Calculated properties

N on O's site in amorphous In-Ga-Zn oxide (In:Ga:Zn = 3:1:1), mean over sites by r2SCAN (remark: a learned potential made the glass; not checked against measurements, and a related check on crystals missed; the RPA puts such levels lower in energy) -> E<sub>c</sub> − ε(1+/1-) 0.36 eV
substitutional N at the O site in a-InGaZnO with In:Ga:Zn = 1:3:2, where the host O had one 1.82 Å bond to Ga and three bonds to Zn of 1.99, 2.00 and 2.02 Å by HSE06 (relaxed in HSE06) (remark: a learned potential made the glass; not checked against measurements, and a related check on crystals missed; the RPA puts such levels lower in energy; one site in one model) -> E<sub>c</sub> − ε(1+/1-) 1.27 eV
O-site N dopant in a-Ga<sub>2</sub>O<sub>3</sub>, O site, d(Ga–O) = 1.82, 1.87, 2.16 Å in the defect-free cell by r2SCAN (remark: a learned potential made the glass; not checked against measurements, and a related check on crystals missed; the RPA puts such levels lower in energy; one site in one model) -> E<sub>c</sub> − ε(1+/1-) 1.47 eV
a-InGaZnO<sub>4</sub> (cooled at 270 K/ps) with interstitial H, structure 1, 168 atoms per cell by HSE06 (relaxed in HSE06) (remark: a learned potential made the glass; not checked against measurements; the RPA puts such levels lower in energy) -> thermodynamic transition level (+1/-1) below E<sub>C</sub> (most favorable site per charge state, only hydride configurations at q = -1) -0.72 eV, (+1/-1) charge transition level below the conduction band minimum, between the most stable site of each charge state -0.55 eV